* Mo8 Ta1 Ti3 [Immm, no. 71], Pb(Mo) center (next to 9 Mo, 2 Ta and 3 Ti), 1-in-24 replacement: BEEF-vdW density of states within about 0.4 eV of the Fermi energy 0.773 states/eV per atom
* Ag4 Al3 [Immm, no. 71], neutral Va(Ag) center (next to 6 Ag and 6 Al), Ag-rich environment, 35 atoms per supercell: r2SCAN meta-GGA formation energy E_f 0.77 eV
* O7 Si2 V2 [C2/m, no. 12], B(Si) center, 1-in-6 replacement: r2SCAN0 (remark: doubtful: the cell isn't fully relaxed) theoretical largest Eg near the Fermi energy 1.450 eV, theoretical gap between the highest occupied and lowest unoccupied levels 1.370 eV, cell spin magnetic moment 11 μB, highest spin magnetic moment among all atomic sites 1.673 μB
* Hf4Co2SnSb [P-1]: HSE06 hybrid DFT density of states within about 0.4 eV of the Fermi energy 0.478 states/eV per atom
* C3 F1 La2 Na1 O9 [P-6m2, no. 187]: r2SCAN+rVV10 theoretical largest Eg near the Fermi energy 4.256 eV, theoretical gap between the highest occupied and lowest unoccupied levels 4.256 eV
* Hg1 Sn1 Yb1(11-20) [P63mc, no. 186], 7.2 Å thick layer: DFT (PBEsol) specific surface energy 0.86 J/m²
* Fe12Pd3Pt [Im-3m]: EAM (force field) bulk elastic modulus 144 GPa
* Fe2CoPt3 [P4/mmm], Pd substituting for Pt (site 3 of 4), 16.7% Pd: DFT (PBEsol) length of lattice vector a 2.669 angstrom, c 22.25 angstrom, average distance from the dopant site to its 12 nearest neighbors 2.647 angstrom, ΔV_atom/V_atom -0.239 %
* osmium tetrabromide [Cmmm, no. 65], Sb(Os) center, 1-in-6 replacement: mBEEF (remark: doubtful: it includes the strain energy of another functional's geometry) substitutional energy -2.01 eV
* Cu3 Sr1, thin (11-20)-oriented layer, thickness: approx. 10 Å: HSE06 hybrid DFT theoretical band gap 0.00 eV
* InGaAlSb3 [Cm], neutral Ga vacancy, 36-atom cell, from the pure elements: DFT (PBEsol) (remark: doubtful) formation energy E_f 2.05 eV
* Cu1 S4 W1 [C2/c, no. 15]: DFT-LDA (remark: doubtful: it includes the strain energy of another functional's geometry) ΔEf -0.38 eV atom⁻¹
* PtCd3Ag [Cm]: SOGGA density of states within about 0.4 eV of the Fermi energy 0.284 states/eV per atom
* Ga1 Pd2 Sr2 [Fdd2, no. 43]: DFT (PBEsol) length of lattice vector a 10.13 angstrom, unit-cell parameter b 15.77 angstrom, c 5.893 angstrom, crystallographic density Dx 6.460 g/cm^3, nearest-neighbor distance averaged over all atoms 2.770 angstrom, minimum atomic pair distance r_min 2.534 angstrom
* Al4 C6 Nb3 [R-3m, no. 166]: r2SCAN meta-GGA density of states within about 0.4 eV of the Fermi energy 0.229 states/eV per atom
* NiPo [P63/mmc], (10-10) surface, 7.2 Å film: r2SCAN meta-GGA theoretical band gap 0.00 eV